Computed values

According to MACE-MPA-0 (machine-learned potential), HgSTe4 (Pmmn) has a lowest zone-centre optic mode frequency (negative when imaginary) of -31.26 1/cm.
At the LDA level, Cs2LiBiCl6 (P4/mmm) (remark: doubtful: it includes the strain energy of another functional's geometry) shows a formation energy of -1.72 eV atom⁻¹.
According to r²SCAN, a sheet of Sb2Te3 (+1% biaxial strain in its plane) has an E_vac − E_CBM of 4.39 eV.
According to PET-OMat-S (machine-learned potential), O8RuTa3 (Cm) (at 6 GPa) has a volume per atom of 13.0 Å3/atom.
At the PBE+D3(BJ) level, TiMoS3Se (P3m1) (on the lattice of WMoS3Se) shows a mean distance to the closest neighbouring atom of 2.416 Å and a ⟨d⟩ from the Ti site to its 6 NNs of 2.396 Å.
According to GGA-PBEsol, CoAg2Al (P3m1) (+1.5% uniaxial strain along [11-20]) has a magnetization M of 0.26 μB/atom.
At the GGA-PBE level, Pb2HfTiO6 (P4mm) (at 15 GPa) shows a relative volume change of -9.505 %.
According to PBE+D4, BInP2 (R3m) (+2.4% biaxial strain in the (0001) plane, other dimensions held) (remark: doubtful: the gap is so narrow that the bands may be crossed or inverted) has a theoretical Eg of 0.06 eV.
According to PET-OMAD-S (machine-learned potential), LuRuB (P-62m) (-1% biaxial strain in the (0001) plane) has an elastic strain energy of 2.167 meV per atom and an average in-plane stress (σxx + σyy)/2 (tensile > 0) of -2.514 GPa.
According to PET-MAD-S 1.6 (machine-learned potential), NbZr5 (Pmmm) has a volume per atom of 22.6 Å3/atom.
According to PET-OMat-S (machine-learned potential), Ag11CuSn4 (Amm2) (+1.6% biaxial strain in the (001) plane) has a volume per atom of 19.3 Å3/atom.
According to r²SCAN, AgVO2F2 (P21/m) has a highest spin moment of any atom of 0.000 Bohr magnetons.
According to GGA-PBEsol, hcp Zn (P63/mmc) (+2% uniaxial strain along [0001]) (remark: doubtful) has a mean carrier speed at the Fermi energy of 14.52 10⁵ m/s and an elastic strain energy of 2.777 meV per atom.
At the GGA-PBEsol level, fcc Ca (Fm-3m) shows an average DOS within approximately ±0.2 eV of the Fermi level of 1.249 states/eV per atom, a mean carrier speed at the Fermi energy of 3.600 10⁵ m/s, a Voigt–Reuss–Hill shear modulus of 8.36 GPa, an aggregate Young's modulus Y (VRH) of 21.74 GPa, an elastic constant C11 of 23.15 GPa and an elastic constant C12 of 15.73 GPa. Measurements on it find a shear modulus of 7.9 GPa, a Young's modulus of 20.7 GPa, a C11 of 28 GPa and a C12 of 16 GPa (single crystal).
At the HSE06@PBE level, an ultrathin sheet of InSe shows a theoretical lowest direct band-gap energy E_dir of 2.468 eV.
According to PBE+D3(BJ), BiKO2 (P4mm) (remark: without LO-TO splitting) has a top zone-centre optical mode of 313 1/cm.
At the rSCAN level, HgZnSTe (R3m) shows a theoretical Eg of 0.00 eV.
At the PBEsol+D3(BJ) level, AuAg2In (P-6m2) (remark: doubtful) shows a mean carrier speed at the Fermi energy of 11.03 10⁵ m/s.
According to PET-MAD-S 1.6 (machine-learned potential), GeP8Si5 (Cc) (remark: without LO-TO splitting) has a top zone-centre optical mode of 526 1/cm.
At the PW91 level, wurtzite CdSe (P63mc) (remark: without LO-TO splitting) shows a top zone-centre optical mode of 183 1/cm.
According to r²SCAN, Al2BaHfO6 (R32) has an a of 5.339 Å, a cell length c of 13.14 Å, a mass density of 7.153 g cm⁻³ and a mean distance to the closest neighbouring atom of 1.993 Å.
According to BLYP, GeTiW (C2/m) has a theoretical Eg of 0.00 eV.
According to AM05, Ti3VSi2Ge2 (Pmmm) (remark: doubtful: it includes the strain energy of another functional's geometry) has a formation energy of -0.49 eV atom⁻¹.
At the GGA-PBE level, HfMo2N4Zr (P-6m2) (+1% biaxial strain in the (0001) plane) shows a volume per atom of 11.3 Å3/atom.